Calculated properties

crystal & space group & method & remark & formation energy [eV per atom] \\
\hline
V$_{2}$MgSe$_{4}$ & C2/m, No. 12 & DFT-r2SCAN & doubtful: it includes the strain energy of another functional's geometry & -0.97 \\